r²SCAN+rVV10 gives the reaction Si-H* + Hf(NEtMe)4 → Si-Hf(NEtMe)3* + HNEtMe (Hf(NEtMe)4 = tetrakis(ethylmethylamido)hafnium) on OH/H-terminated Si(100)-(2×1) (one of each per dimer, all OH on the same side of the dimer row) (cell footprint 1.18 nm²) (remark: crowded by its periodic images) a H–N separation at the saddle point for the bond that forms of 1.31 Å, a Hf–Si separation at the saddle point for the bond that forms of 4.43 Å, a dTS(Si–H) of the bond cleaved in the reaction of 1.86 Å and a minimum possible magnitude of the transition state's imaginary frequency of 957 cm^-1.
r²SCAN+rVV10 predicts that the reaction Mo(NtBu)2(NMe2)* + H2 → MoH(NtBu)2* + HNMe2 (with further changes of bonds) on amorphous TiO₂ (4.1 OH per nm²) with Mo(NtBu)2(NMe2)2 chemisorbed at a surface O-H site as O-Mo(NtBu)2(NMe2)* after loss of one dimethylamine molecule (cell footprint 1.46 nm²) (remark: one patch of a glass that a learned potential made; other bonds change too; the precursor's own reaction is doubtful) has a H–N separation at the saddle point for the bond that forms of 1.52 Å, a Mo–H separation at the saddle point for the bond that forms of 1.88 Å, a H-H distance at the transition state, for a bond that the reaction breaks of 0.92 Å, a dTS(Mo–N) of the bond cleaved in the reaction of 2.43 Å, a minimum possible magnitude of the transition state's imaginary frequency of 787 cm^-1 and a zero-point vibrational energy (ZPVE) correction to the transition-state energy vs separated reactants of 0.15 eV.
r²SCAN+rVV10 predicts that the reaction butanal → C4H7O* + H* (by C-H scission, with the H going to the surface's N) on bare cubic TaN(100), distorted (1.54 nm² cell) (remark: its electronic state is in doubt; the ideal slab's distortion is peculiar to this cell) has a H–N separation at the saddle point for the bond that forms of 1.22 Å, a dTS(C–H) of the bond cleaved in the reaction of 1.48 Å and a minimum possible magnitude of the transition state's imaginary frequency of 1084 cm^-1.
r²SCAN+rVV10 gives the reaction Mo(NtBu)2(NMe2)* + H2 → MoH(NtBu)(NHtBu)(NMe2)* on amorphous Ta₂O₅ (4.7 OH per nm²) with Mo(NtBu)2(NMe2)2 chemisorbed at a surface O-H site as O-Mo(NtBu)2(NMe2)* after loss of one dimethylamine molecule (cell footprint 1.27 nm²) (remark: one patch of a glass that a learned potential made; the reference surface relaxed to a lower form; the slab has a lower form) a H–N separation at the saddle point for the bond that forms of 1.33 Å, a Mo–H separation at the saddle point for the bond that forms of 1.84 Å, a H-H distance at the transition state, for a bond that the reaction breaks of 1.12 Å and a minimum possible magnitude of the transition state's imaginary frequency of 1339 cm^-1.
r²SCAN+rVV10 predicts that the reaction O-H* + Mo(NtBu)2(NMe2)2 → O-Mo(NtBu)2(NMe2)* + HNMe2 (Mo(NtBu)2(NMe2)2 = bis(tert-butylimido)bis(dimethylamido)molybdenum) on OH-covered wurtzite CoO(0001) (5.7 bridging OH/nm²) as a model for the native oxide on Co (cell footprint 1.40 nm²) has a H–N separation at the saddle point for the bond that forms of 1.47 Å, a Mo–O separation at the saddle point for the bond that forms of 2.11 Å, a dTS(O–H) of the bond cleaved in the reaction of 1.08 Å, a dTS(Mo–N) of the bond cleaved in the reaction of 2.15 Å, a minimum possible magnitude of the transition state's imaginary frequency of 160 cm^-1 and a zero-point vibrational energy (ZPVE) correction to the transition-state energy vs separated reactants of 0.03 eV.
r²SCAN+rVV10 predicts that the reaction C6H6N* + H* → aniline at a full inhibitor layer of aniline (bound by aniline + OH* → C6H6N* + H2O; 4.9 per nm²) on wurtzite ZnO(0001) surface hydroxylated with 5.6 OH/nm² at bridging sites (cell footprint 1.44 nm²) (remark: the polar slab has an unscreened field) has a H–N separation at the saddle point for the bond that forms of 1.19 Å, a dTS(O–H) of the bond cleaved in the reaction of 1.44 Å, a shorter of the two scissile nitrogen–zinc bond distances at the transition state of 2.34 Å, a nitrogen–zinc distance in the transition state for the longer of the two such bonds broken in the reaction of 2.86 Å, a minimum possible magnitude of the transition state's imaginary frequency of 670 cm^-1 and a zero-point energy change from the reactant state to the transition state of -0.09 eV.
r²SCAN+rVV10 gives the reaction O-H* + HfCp(NMe2)3 → O-Hf(C5H5)(NMe2)2* + HNMe2 (HfCp(NMe2)3 = (cyclopentadienyl)tris(dimethylamido)hafnium) on hydroxylated m-HfO₂(1̄11) (2.3 terminal OH/nm², 2.3 bridging OH/nm²) (cell footprint 1.31 nm²) a H–N separation at the saddle point for the bond that forms of 1.49 Å, a Hf–O separation at the saddle point for the bond that forms of 2.28 Å, a dTS(O–H) of the bond cleaved in the reaction of 1.08 Å, a dTS(Hf–N) of the bond cleaved in the reaction of 2.19 Å, a minimum possible magnitude of the transition state's imaginary frequency of 120 cm^-1 and a zero-point vibrational energy (ZPVE) correction to the transition-state energy vs separated reactants of -0.02 eV.
r²SCAN+rVV10 predicts that the reaction Hf(OtBu)4 → C16H35HfO4* + H* (by C-H scission, with the H going to the surface's N; Hf(OtBu)4 = tetrakis(tert-butoxo)hafnium) on bare TiN(100) (1.78 nm² cell) has a H–N separation at the saddle point for the bond that forms of 1.16 Å, a dTS(C–H) of the bond cleaved in the reaction of 1.62 Å and a minimum possible magnitude of the transition state's imaginary frequency of 471 cm^-1.
r²SCAN+rVV10 gives the reaction C4H10N* + H2 → BuNH2 + H* at a full inhibitor layer of butylamine (bound by BuNH2 → C4H10N* + ½ H2; 5.9 per nm²) on bare (110) face of molybdenum (cell footprint 1.54 nm²) a H–N separation at the saddle point for the bond that forms of 1.30 Å, a H-H distance at the transition state, for a bond that the reaction breaks of 2.94 Å, a shorter of the two scissile nitrogen–molybdenum bond distances at the transition state of 2.24 Å, a nitrogen–molybdenum distance in the transition state for the longer of the two such bonds broken in the reaction of 2.50 Å, a minimum possible magnitude of the transition state's imaginary frequency of 1224 cm^-1 and a zero-point vibrational energy (ZPVE) correction to the transition-state energy vs separated reactants of 0.05 eV.
r²SCAN+rVV10 predicts that the reaction O-H* + Zr(NMe2)4 → O-Zr(NMe2)3* + HNMe2 (Zr(NMe2)4 = tetrakis(dimethylamido)zirconium) on amorphous RuO₂ film on Ru(0001) bearing 3.8 OH/nm² (model of the native oxide on Ru) (cell footprint 1.57 nm²) (remark: one patch of a glass that a learned potential made) has a H–N separation at the saddle point for the bond that forms of 1.40 Å, a Zr–O separation at the saddle point for the bond that forms of 2.06 Å, a dTS(O–H) of the bond cleaved in the reaction of 1.15 Å, a dTS(Zr–N) of the bond cleaved in the reaction of 2.18 Å, a minimum possible magnitude of the transition state's imaginary frequency of 724 cm^-1 and a zero-point vibrational energy (ZPVE) correction to the transition-state energy vs separated reactants of 0.07 eV.
r²SCAN+rVV10 gives the reaction Mo(NMe2)3* + H2 → MoH(NMe2)2* + HNMe2 on amorphous WO3 with 4.1 OH per nm² (a model of tungsten's native oxide), carrying the product of O-H* + Mo(NMe2)4 → O-Mo(NMe2)3* + HNMe2 (1.46 nm² cell) (remark: one patch of a glass that a learned potential made; the precursor's own reaction is doubtful) a H–N separation at the saddle point for the bond that forms of 1.38 Å, a Mo–H separation at the saddle point for the bond that forms of 1.91 Å, a H-H distance at the transition state, for a bond that the reaction breaks of 1.01 Å, a dTS(Mo–N) of the bond cleaved in the reaction of 2.06 Å, a minimum possible magnitude of the transition state's imaginary frequency of 1240 cm^-1 and a zero-point vibrational energy (ZPVE) correction to the transition-state energy vs separated reactants of 0.12 eV.
r²SCAN+rVV10 gives the reaction O-H* + Hf(NMe2)4 → O-Hf(NMe2)3* + HNMe2 (Hf(NMe2)4 = tetrakis(dimethylamido)hafnium) on hydroxylated hexagonal La₂O₃(0001) slab with a surface OH concentration of 10.0 nm⁻² (cell footprint 1.20 nm²) (remark: other bonds change too; the slab has a lower form; the surface has many forms, and lower ones may exist) a H–N separation at the saddle point for the bond that forms of 1.38 Å, a Hf–O separation at the saddle point for the bond that forms of 2.18 Å, a dTS(O–H) of the bond cleaved in the reaction of 1.14 Å, a dTS(Hf–N) of the bond cleaved in the reaction of 2.35 Å, a minimum possible magnitude of the transition state's imaginary frequency of 655 cm^-1 and a zero-point vibrational energy (ZPVE) correction to the transition-state energy vs separated reactants of 0.08 eV.